| formula | symmetry | system | method | remark | result |
|---|---|---|---|---|---|
| aluminium phosphide | F-43m | under uniaxial tension along [100], all other stress components relaxed | r2SCAN | - | lateral strain ε_lat normal to the plane containing the load axis and [010] at 1% longitudinal tensile strain -0.3 %; lateral strain ε_lat normal to the plane containing the load axis and [010] at 2.5% longitudinal tensile strain -0.8 %; lateral strain ε_lat normal to the plane containing the load axis and [010] at 5% longitudinal tensile strain -1.5 %; lateral strain ε_lat normal to the plane containing the load axis and [010] at 7.5% longitudinal tensile strain -2.2 %; lateral strain ε_lat normal to the plane containing the load axis and [010] at 10% longitudinal tensile strain -2.8 %; lateral strain ε_lat normal to the plane containing the load axis and [010] at 12.5% longitudinal tensile strain -3.3 % |
| interstitial H in amorphous In-Sn oxide (In:Sn = 1:1) | - | charge -1, with H bonded to In at 1.86 Å, In at 1.91 Å, and 2.46 Å from the nearest O | r2SCAN | a learned potential made the glass; this method's wavenumbers just missed their lab check | maximum harmonic vibrational wavenumber of H 1513 1/cm; net charge on H by Bader partitioning -0.42 e |